| Compound | Symmetry | Theory | Result |
|---|---|---|---|
| Al2Ge4O11 | P-1 | Boltzmann equation in r²SCAN+rVV10 | ratio of coherence conductivity κc to total lattice thermal conductivity κL at 300 K (BTE with the r2SCAN functional) 7.00 %; max-to-min anisotropy ratio of the phonon thermal conductivity at 300 K from r²SCAN BTE calculations 4.35; lowest principal lattice thermal conductivity at 300 K from the phonon Boltzmann equation with r2SCAN force constants 2.46 W m⁻¹ K⁻¹; mean ratio of phonon line width to phonon frequency at 300 K (DFT-BTE, r2SCAN) 2.00 %; r²SCAN+rVV10 κl,avg at T = 300 K 6.51 W m⁻¹ K⁻¹ |
| wurtzite-derived Mg2PN3 | - | Boltzmann equation in r²SCAN | ratio of coherence conductivity κc to total lattice thermal conductivity κL at 300 K (BTE with the r2SCAN functional) 1.50 %; max-to-min anisotropy ratio of the phonon thermal conductivity at 300 K from r²SCAN BTE calculations 1.38; lowest principal lattice thermal conductivity at 300 K from the phonon Boltzmann equation with r2SCAN force constants 22.15 W m⁻¹ K⁻¹; mean ratio of phonon line width to phonon frequency at 300 K (DFT-BTE, r2SCAN) 0.90 %; average lattice thermal conductivity at 300 K (r2SCAN) 26.99 W m⁻¹ K⁻¹ |
| zinc-blende Ge0.5Si0.5 | - | Boltzmann equation in r²SCAN | ratio of coherence conductivity κc to total lattice thermal conductivity κL at 300 K (BTE with the r2SCAN functional) 0.00 %; max-to-min anisotropy ratio of the phonon thermal conductivity at 300 K from r²SCAN BTE calculations 1.00; lowest principal lattice thermal conductivity at 300 K from the phonon Boltzmann equation with r2SCAN force constants 135.14 W m⁻¹ K⁻¹; mean ratio of phonon line width to phonon frequency at 300 K (DFT-BTE, r2SCAN) 0.20 %; average lattice thermal conductivity at 300 K (r2SCAN) 135.14 W m⁻¹ K⁻¹ |
| lithium aluminum selenide | #122 | Boltzmann equation in r²SCAN | ratio of coherence conductivity κc to total lattice thermal conductivity κL at 300 K (BTE with the r2SCAN functional) 0.96 %; max-to-min anisotropy ratio of the phonon thermal conductivity at 300 K from r²SCAN BTE calculations 1.34; lowest directional κL at 300 K (r2SCAN) 11.2 W m⁻¹ K⁻¹; mean ratio of phonon line width to phonon frequency at 300 K (DFT-BTE, r2SCAN) 1.07 %; isotropic average of the lattice thermal conductivity tensor at 300 K (Boltzmann transport, r2SCAN meta-GGA) 12.42 W m⁻¹ K⁻¹ |
| Ca6Sn2NF | #225 | Boltzmann equation in r²SCAN | ratio of coherence conductivity κc to total lattice thermal conductivity κL at 300 K (BTE with the r2SCAN functional) 8.42 %; max-to-min anisotropy ratio of the phonon thermal conductivity at 300 K from r²SCAN BTE calculations 1.00; lowest principal lattice thermal conductivity at 300 K from the phonon Boltzmann equation with r2SCAN force constants 3.48 W m⁻¹ K⁻¹; mean ratio of phonon line width to phonon frequency at 300 K (DFT-BTE, r2SCAN) 2.41 %; isotropic average of the lattice thermal conductivity tensor at 300 K (Boltzmann transport, r2SCAN meta-GGA) 3.48 W m⁻¹ K⁻¹ |
| LiBO2 | I-42d | Boltzmann equation in r²SCAN | ratio of coherence conductivity κc to total lattice thermal conductivity κL at 300 K (BTE with the r2SCAN functional) 1.34 %; max-to-min anisotropy ratio of the phonon thermal conductivity at 300 K from r²SCAN BTE calculations 1.09; lowest principal lattice thermal conductivity at 300 K from the phonon Boltzmann equation with r2SCAN force constants 34.58 W m⁻¹ K⁻¹; mean ratio of phonon line width to phonon frequency at 300 K (DFT-BTE, r2SCAN) 0.78 %; isotropic average of the lattice thermal conductivity tensor at 300 K (Boltzmann transport, r2SCAN meta-GGA) 35.63 W m⁻¹ K⁻¹ |
| Mg2Ge3O8 | #12 | Boltzmann equation in r²SCAN | ratio of coherence conductivity κc to total lattice thermal conductivity κL at 300 K (BTE with the r2SCAN functional) 2.52 %; max-to-min anisotropy ratio of the phonon thermal conductivity at 300 K from r²SCAN BTE calculations 1.72; lowest principal lattice thermal conductivity at 300 K from the phonon Boltzmann equation with r2SCAN force constants 14.27 W m⁻¹ K⁻¹; r2SCAN average phonon linewidth-to-frequency ratio at 300 K 1.4 %; isotropic average of the lattice thermal conductivity tensor at 300 K (Boltzmann transport, r2SCAN meta-GGA) 19.14 W m⁻¹ K⁻¹ |
| Bi6NpO12 | #148 | Boltzmann equation in r²SCAN+rVV10 | ratio of coherence conductivity κc to total lattice thermal conductivity κL at 300 K (BTE with the r2SCAN functional) 17.36 %; mean ratio of phonon line width to phonon frequency at 300 K (DFT-BTE, r2SCAN) 3.48 % |